We ran r2SCAN on an AlCa₂Pd₃(101̄1) slab [R3̄m] (Ca termination above Pd₂Al) and found that its vacuum work function is 2.14 eV.

We ran r2SCAN on a CaMg₄Si₃(100) slab [P4/mmm] (CaMg₂Si termination above Mg₂Si₂) and found that its vacuum work function is 3.57 eV.

When a Co₃FeGa₂(001) slab [P4/mmm] (half a plane of Ga termination above Co and Fe) is calculated with r2SCAN, the vacuum work function is 4.47 eV.

When a Ge₂LaMgPd₂(101̄0) slab [P3̄m1] (LaMg termination above PdGe) is calculated with r2SCAN, the vacuum work function is 2.70 eV.

We ran r2SCAN on the (001) surface of YCo3P2 [Pmmn] (ending in Y over 2 Co) and found that its vacuum work function is 3.07 eV.

We ran r2SCAN on an antiperovskite InNSc₃(100) slab (ScIn termination above Sc₂N) and found that its vacuum work function is 3.58 eV.

When an AuGa₇Sr₂(100) slab [P4mm] (SrAuGa₃ termination above SrGa₄) is calculated with r2SCAN, the vacuum work function is 3.81 eV.

When an AlFe₂Mo(100) slab [Fm3̄m] (MoAl termination above 2 Fe) is calculated with r2SCAN, the vacuum work function is 4.28 eV.

When a MnNbO₆Sr₂(110) slab [I4/m] (Sr₂O₂ termination above O) is calculated with r2SCAN, the vacuum work function is 1.77 eV.

We ran r2SCAN on an AuMg₄Pd₃(101̄1) slab [R3̄m] (half a plane of Au termination above Mg) and found that its vacuum work function is 3.88 eV.

When an OSc₄Zr(100) slab [C2/c] (half a plane of O termination above Sc) is calculated with r2SCAN, the vacuum work function is 3.09 eV.

When the (101) surface of EuPd2Si2 [I4/mmm] (ending in half a plane of Eu over Pd) is calculated with r2SCAN, the vacuum work function is 2.64 eV.

We ran r2SCAN on the (111) surface of PrAsSe [P4/nmm] (ending in Pr over Se) and found that its vacuum work function is 4.08 eV.

When a Pb₂Pd(110) slab [I4/mcm] (2 Pb termination above Pb) is calculated with r2SCAN, the vacuum work function is 3.92 eV.

We ran r²SCAN+rVV10 on the (100) surface of La2NiSb [Pnma] (ending in Sb over La) and found that its vacuum work function is 3.27 eV.

We ran r2SCAN on a B₂Co₃Y(101̄0) slab [P6/mmm] (B termination above 2 Co) and found that its vacuum work function is 5.34 eV.

We ran r²SCAN+rVV10 on an AgCuPSe₄(101) slab [I4̄] (Se termination above Ag) and found that its vacuum work function is 5.56 eV.

We ran r2SCAN on an Al₂OZr₃(111) slab [P4₁32] (3 Al termination above 3 Zr) and found that its vacuum work function is 4.19 eV.

We ran r2SCAN on a GaY(110) slab [Cmcm] (Y termination above Ga) and found that its vacuum work function is 2.28 eV.

When a Cu₂O₄Zn(311) slab [Fd3̄m] (2 O (out of 3 O) termination above O) is calculated with r2SCAN, the vacuum work function is 6.14 eV.

When a SmSnZn(0001) slab [P6₃/mmc] (Zn termination above Sn) is calculated with r2SCAN, the vacuum work function is 4.71 eV.

When the (100) surface of NbMo7 [P4/mmm] (ending in NbMo3 over 4 Mo) is calculated with r2SCAN, the vacuum work function is 4.52 eV.

When the (01-12) surface of Y2CoRu3 [R-3m] (ending in Y over 2 Ru) is calculated with r2SCAN, the vacuum work function is 2.94 eV.

When an Al₃Fe₂(103) slab [I4/mmm] (Fe termination above Al) is calculated with r2SCAN, the vacuum work function is 4.47 eV.

When a LaZn₄(001) slab [Cmcm] (LaZn₂ termination above 2 Zn) is calculated with r2SCAN, the vacuum work function is 3.11 eV.

When a La₃Pd₄Si₄(010) slab [Immm] (La₃Pd₄Si₄ termination above La₃Pd₄Si₄) is calculated with r2SCAN, the vacuum work function is 3.61 eV.

We ran r2SCAN on a CFeMgY₂(110) slab [P4/mmm] (2 Y termination above MgFeC) and found that its vacuum work function is 3.16 eV.

When an Al₅LaNi₂(103) slab [Immm] (Ni termination above LaAl₅) is calculated with r2SCAN, the vacuum work function is 4.09 eV.

When the (10-1) surface of BiSc6S3 [P21/m] (ending in S over Sc (out of BiSc) and Sc) is calculated with r2SCAN, the vacuum work function is 3.21 eV.

When an Al₂₀PrV₂(111) slab [Fd3̄m] (Pr termination above 3 Al) is calculated with r2SCAN, the vacuum work function is 3.55 eV.

We ran r²SCAN+rVV10 on a LaS₆Yb₃(100) slab [P2₁/m] (S termination above YbS) and found that its vacuum work function is 5.68 eV.

When the (001) surface of La6SiSe3S2 [C2/m] (ending in half a plane of Se over La, S, La, Se and La) is calculated with r²SCAN+rVV10, the vacuum work function is 3.16 eV.